Simulation summary

TiRh2Ga (Fm-3m) | vdW-DF-cx | electronic density of states near the Fermi level (within about 0.2 eV) 0.839 states/eV per atom | average Fermi velocity 2.457 10⁵ m/s